{"formula": "a single Ti adatom at an A step (with a square microfacet) of Ru(0001)", "xc": "transition-state theory on r2SCAN+rVV10 with PBEsol's prefactor", "remark": "this method missed its lab check on barriers; the slab's magnetism may be an artefact", "per-path rate constant for interlayer hopping down the step at 25 °C [s⁻¹]": 58, "per-path rate constant for interlayer hopping down the step at 100 °C [s⁻¹]": 8200, "per-path rate constant for interlayer hopping down the step at 250 °C [s⁻¹]": 2.3e+06, "per-path rate constant for interlayer hopping down the step at 400 °C [s⁻¹]": 5.2e+07}
{"formula": "single Au adatom at a square-microfacet (A-type) step on the Al(111) surface", "xc": "transition-state theory on r2SCAN+rVV10", "remark": "this method missed its lab check on barriers", "per-path rate constant for interlayer hopping down the step at 25 °C [s⁻¹]": 3.9e+08, "per-path rate constant for interlayer hopping down the step at 100 °C [s⁻¹]": 2.1e+09, "per-path rate constant for interlayer hopping down the step at 250 °C [s⁻¹]": 1.4e+10, "per-path rate constant for interlayer hopping down the step at 400 °C [s⁻¹]": 4e+10}